Calculated properties

When ScAsTe (P4/nmm) is calculated with DFT-PBEsol, the enthalpy of formation is -1.04 eV per atom.
We ran rVV10 on C10H8BrSb3O2 (P21/m) and found that its enthalpy of formation is 0.13 eV per atom.
We ran r2SCAN+D3(BJ) on C₄H₉NO₄S (Pc) and found that its enthalpy of formation is -0.65 eV per atom.
When GeSc₄STe₆ (P3̄m1) is calculated with DFT (LDA) (remark: doubtful: it includes the strain energy of another functional's geometry), the enthalpy of formation is -1.08 eV per atom.
When BiAl₃Te₂ (I4/mmm) is calculated with DFT-PBEsol, the enthalpy of formation is -0.11 eV per atom.
We ran r2SCAN+rVV10 on SnPtS3Te (P3m1) and found that its enthalpy of formation is -0.34 eV per atom.
When Ga₃Au₅ (P4/mmm) is calculated with hybrid DFT (HSE06), the enthalpy of formation is -0.12 eV per atom.
We ran DFT-PBEsol on Ti5Mo (P6/mmm) and found that its enthalpy of formation is 0.04 eV per atom.